Calculated properties

formula	space group	functional	atomic volume [Å3/atom]
ordered K0.5Na0.5MgAs	P4mm	DFT (PBEsol)	24.7